compound & symmetry & case & theory & electron affinity [eV] & observed \\
\hline
MgZn2O3 & Imm2 & (010) face, 14.7 Å thick layer & PBE & 4.6 & - \\
KI & Pm-3m & (110) face, 12.3 Å thick layer & PBE0@PBE & 1.4 & KI (Fm-3m): electron affinity = 1.2 eV \\
GaAlPSb & R3m & (11-20) face, 4.1 Å thick layer & PBE & 3.5 & - \\
HfO2 & P42/nmc & (100) face, 12.4 Å thick layer & HSE06@PBE & 1.4 & HfO2 (phase not stated): electron affinity = 2.5 eV \\